Compound, Space group, System, Functional, Result
Sr2RhCdN, P4/mmm, -2% uniaxial strain along [001], DFT-r2SCAN, lattice constant a 5.505 Å; lattice constant c 3.749 Å; density 5.912 g/cm³; mean distance to the nearest neighbour 2.517 Å; shortest distance from Rh to its first shell of neighbours 1.875 Å; longest distance from Rh to its first shell of neighbours 1.875 Å
Mo₄Te₇Se, Cm, biaxially strained by -1.2% in the (100) plane, r²SCAN+rVV10, lattice constant a 29.04 Å; lattice constant b 3.473 Å; lattice constant c 6.014 Å; density 7.587 g/cm³; mean distance to the nearest neighbour 2.669 Å; shortest distance from Te to its first shell of neighbours 2.709 Å
SrCu, R-3m, biaxially strained by +1.5% in the (0001) plane, DFT-r2SCAN, lattice constant a 4.357 Å; lattice constant c 23.25 Å; density 3.940 g/cm³; mean distance to the nearest neighbour 2.858 Å; shortest distance from Sr to its first shell of neighbours 3.200 Å; longest distance from Sr to its first shell of neighbours 3.206 Å
In3GaSe4, R3m, +1% biaxial strain in the (0001) plane, HSE06+D3, lattice constant a 3.993 Å; lattice constant c 50.63 Å; density 5.202 g/cm³; mean distance to the nearest neighbour 2.606 Å; shortest distance from In to its first shell of neighbours 2.627 Å; longest distance from In to its first shell of neighbours 2.787 Å